When the etch step (*Si)(*SiH)2Si• + C2F6(g) → (*Si)(*SiH)2SiF + CF3(CF2)(g) (the dangling bond taking F from C2F6) on Si(110) with a monolayer of H (one on each outermost Si atom) (supercell cross-section 1.25 nm²) is calculated with HSE06-D3(BJ)//r2SCAN+rVV10 with a ωB97M-V cluster correction (remark: not checked against measurements), the adsorption energy before reaction (negative if bound) is -0.15 eV, the reaction energy (from the separated reactants to the separated products) is -0.42 eV, the reaction energy (from the separated reactants to the adsorbed products, before desorption) is -0.63 eV and the desorption energy of the gaseous product is 0.21 eV.
We ran RPBE//r2SCAN+rVV10 on the etch step (*O)ZrF3 + H2O(g) → *OH + ZrF3(OH)(g) (H2O breaking the last Zr-O back bond; once the site has reacted with 2 HF; Zr in place of the reacting Si atom; the site also has a dative bond to *OH) on hydroxylated (101) face of α-cristobalite (SiO₂) bearing 4.9 Q³ silanols per nm² (supercell cross-section 1.63 nm²) (remark: not checked against measurements) and found that its adsorption energy before reaction (negative if bound) is -0.47 eV, its reaction energy (from the separated reactants to the separated products) is 0.37 eV, its reaction energy (from the separated reactants to the separated products, at the best site found) is 0.34 eV, its reaction energy (from the separated reactants to the adsorbed products, before desorption) is 0.04 eV and its desorption energy of the gaseous product is 0.33 eV.
When the etch step (*Ge)(*GeH)2Ge• + NF3(g) → (*Ge)(*GeH)2GeF + NF2(g) (the dangling bond taking F from NF3) on Ge(110) with a monolayer of H (one on each outermost Ge atom) (supercell cross-section 1.36 nm²) is calculated with rev-vdW-DF2//r2SCAN+rVV10 (remark: not checked against measurements), the adsorption energy before reaction (negative if bound) is -0.13 eV, the reaction energy (from the separated reactants to the separated products) is -2.08 eV, the reaction energy (from the separated reactants to the adsorbed products, before desorption) is -2.20 eV and the desorption energy of the gaseous product is 0.12 eV.
We ran RPBE//r2SCAN+rVV10 on the etch step *Al + *OH + HF(g) → *Al-F + H2O(g) (HF turning OH into H2O) on amorphous Al₂O₃ surface with 7.2 OH nm⁻² (1.11 nm^2 surface supercell) (remark: not checked against measurements; one patch of a glass that a learned potential made; other bonds change too; the surface is metastable, as it has a lower form) and found that its adsorption energy before reaction (negative if bound) is -0.62 eV, its reaction energy (from the separated reactants to the separated products) is 0.47 eV and its reaction energy (from the separated reactants to the adsorbed products, before desorption) is -0.05 eV.
We ran r2SCAN+rVV10 on the reaction Al-N-H* + BCl3 → Al-N-BCl2* + HCl (next cycle's ligand exchange; following N-H* + AlMe3 → N-AlMe2* + CH4 and then N-AlMe2* + NH3 → N-AlMe(NH2)* + CH4 and then N-AlMe(NH2)* + NH3 → N-Al(NH2)2* + CH4; the grafted Al is bonded to one N and two NH2 of the surface) on β-Si₃N₄(0001) surface with 6.0 NH₂/nm² and 6.0 NH/nm² (slab area 1.50 nm² per cell) (remark: not checked against measurements) and found that its adsorption energy before reaction (negative if bound) is -2.12 eV, its reaction energy (from the separated reactants to the separated products) is -0.84 eV, its reaction energy (from the separated reactants to the separated products, at the best site found) is -0.93 eV, its reaction energy (from the separated reactants to the adsorbed products, before desorption) is -1.42 eV and its desorption energy of the gaseous product is 0.58 eV.
We ran HSE06-D3(BJ)//r2SCAN+rVV10 on the ligand transfer F* + AlCl(CH3)2 → CH3* + AlFCl(CH3), which hands CH3 to a top Ti atom (originally bonded to 4 O and 2 F) on fluorinated anatase TiO2(101), with 10.3 F per nm² (1.16 nm² cell) (remark: not checked against measurements; its electronic state is in doubt; the path was followed in a higher electronic state) and found that its adsorption energy before reaction (negative if bound) is -0.71 eV.
When the reaction O-H* + TiCl4 → O-TiCl3* + HCl (first ligand exchange) on hydroxylated rutile SnO₂(110) (4.7 terminal OH nm⁻², 4.7 bridging OH nm⁻²) (periodic surface cell, 1.29 nm²) is calculated with rev-vdW-DF2//r2SCAN+rVV10 (remark: not checked against measurements; sensitive to the slab's thickness), the adsorption energy before reaction (negative if bound) is -0.62 eV, the reaction energy (from the separated reactants to the separated products) is -0.24 eV and the reaction energy (from the separated reactants to the adsorbed products, before desorption) is -0.33 eV.
When the etch step (*Ge)(*Si)(*SiH)GeF + HF(g) → (*Ge)(*Si)GeF2 + *SiH2 (HF breaking the Ge-Si dimer bond) on (2×1) Si₀.₅Ge₀.₅(100) with one hydrogen atom chemisorbed on each atom of the surface dimers (at the reacting Ge, whose initial neighbours F, Si, Si and Ge sit at 1.77, 2.40, 2.46 and 2.44 Å, with cleavage of the 2.46 Å bond, lateral cell area 1.22 nm²) is calculated with HSE06-D3(BJ)//r2SCAN+rVV10 (remark: not checked against measurements; one random arrangement of the alloy), the adsorption energy before reaction (negative if bound) is -0.49 eV and the reaction energy (from the separated reactants to the product) is -0.60 eV.